compound & case & theory & result \\
\hline
gaseous SiFBrI2⁻ & doublet, anion of: bromofluorodiiodosilane & ωB97X-D3(BJ) & r(Si-F) 1.620 angstrom; r(Si-Br) 2.286 angstrom; distance from central Si to ligand I 2.645 angstrom; angle subtended at Si by Br and F 102 °; angle subtended at Si by Br and I 103 °; angle subtended at Si by F and I 97 ° \\
gaseous SiF2(NMe2) & name: (dimethylamido)difluorosilicon & ωB97X-D3(BJ) & distance from central Si to ligand F 1.604 angstrom; r(Si-N) 1.703 angstrom; angle between two Si–F bonds 108 °; angle subtended at Si by F and N 108 ° \\
gaseous SiF3(OEt) & - & PBE0-D3(BJ) & d(Si-F), centre to ligand 1.574 angstrom; d(Si-O), centre to ligand 1.595 angstrom; IAO atomic charge at the Si centre 2.08 e; q_Bader(Si), central atom 3.33 e \\
third transition state in the aqueous cleavage of the Si-F bond of Si(OSiH3)2(OH)-F (a cluster model of fluorinated SiO2) by water & 3 further explicit waters, in pure water, associative path; at this point: Si-F breaks and 2 H transfers & B3LYP-D4/C-PCM & internuclear distance of the scissile Si–F bond to the leaving group 2.118 angstrom; absolute value of the imaginary frequency 167 cm⁻¹ \\
the intermediate in the aqueous cleavage of the Si-F bond of Si(OH)2F-F by OH⁻ & 3 further explicit waters, etchant at 1 mol/L, associative path; at this point: adduct & B3LYP-D4/C-PCM & internuclear distance of the scissile Si–F bond to the leaving group 1.738 angstrom \\
first transition state in the aqueous cleavage of the Si-F bond of Si(OH)F2-F by water (helped by HF) & 3 further explicit waters, etchant at 1 mol/L, associative path; at this point: Si-O forms & B3LYP-D4/C-PCM & internuclear distance of the scissile Si–F bond to the leaving group 1.634 angstrom; absolute value of the imaginary frequency 122 cm⁻¹; Si-O distance (forming bond) 2.186 angstrom; bond angle between the attacking and departing groups 175 ° \\
saddle point of the gas-phase MoF₆ + c-(CH₂SiH₂CH₂SiH₂) → Mo(CH₂SiH₂CH₂SiH₂F)F₅ reaction & singlet path; second reactant: a molecular model of a carbosilane ring of two Si; surface modeled: a low-k organosilicate & ωB97X-D3(BJ) & Si-F distance (forming bond) 2.10 angstrom; forming-bond Si-F Mayer BO 0.31 \\
gas-phase reaction Si(CH3)3(N(CH3)2) + SiF(OSiH3)3 → SiF(CH3)3 + Si(OSiH3)3(N(CH3)2) & second reactant: a molecular model of a fluoride; surface modeled: silica & ωB97X-D3(BJ) & Si-F distance (new bond, first product) 1.62 angstrom; Mayer bond order between the newly bonded Si and F atoms in the first product 1.07; partial atomic charge (Hirshfeld) on Si in product 1 0.45 e; distance between the newly bonded Si and N atoms in the second product 1.69 angstrom; Mayer bond order (MBO) of the newly formed Si–N bond in the second product 1.21; q(Si) (Hirshfeld, reaction site, second product) 0.57 e \\
transition state of the gas-phase ligand metathesis of TiF₄ with Si₂H₆ yielding TiHF₃ and SiH₃SiH₂F & singlet path & ωB97X-D3(BJ) & Si-F distance (forming bond) 1.86 angstrom; forming-bond Si-F Mayer BO 0.55 \\
the first intermediate in the aqueous cleavage of the Si-F bond of Si(OH)F2-F by acid hydrolysis with H3O⁺ & 3 further explicit waters, etchant at 1 mol/L, associative path; at this point: adduct & B3LYP-D4/C-PCM & internuclear distance of the scissile Si–F bond to the leaving group 1.658 angstrom \\
SiF₄ + HCl → SiClF₃ + HF TS (protolysis, gas phase) & singlet path & ωB97X-D3(BJ) & breaking Si–F bond length 1.78 angstrom; Mayer bond order of the breaking Si–F bond 0.76; breaking H–Cl bond length 1.46 angstrom; Mayer bond order of the breaking H–Cl bond 0.60; Si-Cl distance (forming bond) 2.32 angstrom; forming-bond Si-Cl Mayer BO 0.70 \\
the second transition state in the aqueous cleavage of the Si-F bond of Si(OH)3-F by water (helped by H3PO4) & 3 further explicit waters, etchant at 1 mol/L, associative path; at this point: H transfer & B3LYP-D4/C-PCM & internuclear distance of the scissile Si–F bond to the leaving group 1.705 angstrom; absolute value of the imaginary frequency 556 cm⁻¹ \\